r²SCAN predicts that tetragonal Y₂ZrC₃ (I4/mmm) has an average volume per atom of 15.2 A^3/atom.

PET-OMat-S (machine-learned potential) gives orthorhombic OsAs₄ (C222₁) an average volume per atom of 19.7 A^3/atom.